Computed values

The etch step (*Si)3Si(OH) + H2O(g) → (*Si)2Si(OH)2 + *SiH (H2O breaking the Si-Si back bond) on silicon (111) with a full monolayer of OH, one on each top-layer atom (1.15 nm² supercell) was studied in HSE06-D3(BJ)//r2SCAN+rVV10 (remark: not checked against measurements), where its adsorption energy E_ads before reaction (negative = exothermic) equals -0.80 eV and its product energy relative to the separated reactants equals -0.32 eV. Within r2SCAN+rVV10, the reaction O-AlH2(NEtMe2)* + H2O → O-AlH(OH)(NEtMe2)* + H2 (co-reactant's ligand exchange; following O-H* + AlH3(NEtMe2) → O-AlH2(NEtMe2)* + H2; the grafted Al is bonded to one O of the surface) on OH-terminated α-cristobalite SiO2(101) with 4.9 OH nm⁻² as single silanols (1.63 nm² surface cell) (remark: not checked against measurements) is found to have an adsorption energy E_ads of the reactant (negative = exothermic) of -0.76 eV, an energy of the separated products relative to the separated reactants of -1.64 eV, an energy of the adsorbed products relative to the separated reactants, prior to desorption of -1.71 eV and an energy change on desorption of the product molecule (adsorbed → gas) of 0.07 eV.